[r²SCAN + SOC] D019 Al3Y (P63/mmc) (remark: not checked against measurements): electron-phonon coupling constant λ = 0.271, transport electron-phonon coupling constant λ_tr (along a) = 0.268, transport electron-phonon coupling constant λ_tr (along c) = 0.285, logarithmic average phonon energy ω_log = 23.0 meV
[r²SCAN+rVV10] Pca2_1 HfO₂:(La,Y) with 6.25% La and 6.25% Y on the cation sublattice and 3.12% charge-compensating V_O on the O sublattice, zero external stress, random alloy modelled by one Hf₂₈La₂Y₂O₆₂ SQS: density = 9.787 g/cm³, effective polar phonon frequency = 281 cm-1
[RPBE] CuAl₂ (I4/mcm, No. 140), point defect W_Cu (remark: not checked against measurements): formation energy relative to that of W's most stable site (extreme Cu-rich limit, where a native defect costs no energy) = 0.71 eV, formation energy relative to that of W's most stable site (extreme Al-rich limit, where a native defect costs no energy) = 0.00 eV, formation energy relative to that of W's most stable site (chemical potentials midway between their two extremes) = 0.15 eV
[ωB97M-V//ωB97X-D3(BJ)] gaseous Pt(CO)2(PF3), name: dicarbonyl(trifluorophosphine)platinum: change in the cation's energy on relaxing from the neutral's geometry = -1.04 eV, change in the anion's energy on relaxing from the neutral's geometry = -0.23 eV
[ωB97M-V//r²SCAN+rVV10] dimerized Si(100)-(2×1), θ(H) = 1 ML, one H on every dimer atom, reaction Si-H* + AlMe2(OiPr) → Si-AlMe(OiPr)* + CH4 (ligand exchange on a hydrogen-ended surface), surface supercell of 1.18 nm² (remark: not checked against measurements): activation barrier (from the adsorbed state) = 1.48 eV, transition-state energy (relative to the separated reactants) = 0.84 eV, reverse barrier (from the adsorbed products) = 1.85 eV, overall barrier (largest rise from any state to a later one, desorption included) = 1.48 eV
[HSE06 ΔSCF on r²SCAN+rVV10 geometries] amorphous Al₂O₃ with 7.2 F atoms/nm², surface Al atom (bonded to F and 3 O; 1.6 Å below the adsorbate-free surface's top heavy atom) beside intact adsorbed AlMe2Cl, adsorption density 0.90 nm⁻² (remark: its lab check passed, but had no case like this; one small patch, and a learned potential made the glass; the surface is metastable, as it has a lower form; its calibration, in a metal, may not carry over; a bond of the surface opens): core-level Al 2p3/2 binding energy (from the vacuum level of the adsorbate-free surface, calibrated to one measured line) = 81.08 eV
[HSE06 on r²SCAN+rVV10 geometries] wurtzite AlN with Y on 50% of the cation sites, stress-free, one quasi-random Al24Y24N48 cell, lowest unconstrained path found for polarization reversal in 48 formula units (remark: not checked against measurements): switching barrier = 27.4 meV per formula unit
[rev-vdW-DF2//r²SCAN+rVV10] clean Ru(0001), tricarbonyl(1,3-cyclohexadiene)ruthenium adsorbed on a full inhibitor layer of butanal (bound by butanal → C4H7O* + ½ H2; 3.8 per nm²), supercell area of 1.57 nm² (remark: not checked against measurements): molecular adsorption energy (negative if bound) = -0.63 eV
[HSE] HfZrO₄ (Pc, No. 7), Hᵢ–C_O center, polar orthorhombic phase, Hf and Zr in alternate (001) planes, charge 0, spin 1/2, on the O site with 2 Hf and 1 Zr at a mean 2.11 Å, about C1 symmetry, nucleus: Hf with 6 O at 2.05 to 2.23 Å, 1 C at 2.29 Å and 1 H at 2.48 Å, 2.29 Å from the atom with the most spin (remark: this charge is never the stable one; the isotropic part lacks core polarization): principal ¹⁷⁷Hf hyperfine value (smallest in size) = 91.0 MHz, principal ¹⁷⁷Hf hyperfine value (middle in size) = 92.2 MHz, principal ¹⁷⁷Hf hyperfine value (largest in size) = 132 MHz
[scalar-relativistic MP2] isolated Be⁰–Al⁰ atom pair, ΔE = E_pair − ΣE_atom, lowest electronic state identified (remark: not checked against measurements): interaction energy (2 Å apart) = 0.350 eV, interaction energy (2.2 Å apart) = -0.083 eV
[PBEsol ΔSCF on r²SCAN geometries] wurtzite GaN (P63mc), B on Ga's site next to F on N's site, charge 0, atom: N with 1 B at 1.61 Å and 3 Ga at 1.95 to 2.01 Å, 1.6 Å from the defect (remark: such values missed their lab check): core-level N 1s binding-energy shift (relative to the perfect crystal) = 0.21 eV
[ωB97M(2)//PBE0-D3(BJ)] gas-phase reaction Ta(NMe2) → Ta + NMe2 (remark: not checked against measurements; spin-orbit coupling is treated only roughly): bond dissociation enthalpy at 298 K = 313.9 kJ/mol
[r²SCAN] the asymmetric 25.9° tilt grain boundary about [111], (-9 16 -7)/(-1 1 0) in fcc Ir (remark: not checked against measurements): grain boundary energy = 1.97 J/m²
[r²SCAN] cubic SrTiO₃ (Pm3̄m, No. 221), point defect Hf_Ti (remark: this charge state isn't settled): distance from the Hf atom to its nearest neighbour, O (charge +1) = 2.02 Å, displacement of the Hf atom from the lattice site (charge +1) = 0.02 Å
[RPBE//r²SCAN+rVV10] Mo(110) with 3.6 Br per nm² on its terrace, etch step *MoBr + *Br → MoBr2(g) (the Mo is an adatom, and takes Br from the terrace), 1.12 nm² cell (remark: not checked against measurements; the open-shell product is less sure): overall barrier (largest rise from any state to a later one, desorption included) = 4.60 eV
[optB88-vdW//rev-vdW-DF2] CH₃* + O* -> CH₂* + OH* on Cu (111) (remark: the same calculation in rev-vdW-DF2 missed its lab check): activation barrier from the separately adsorbed reactants = 1.19 eV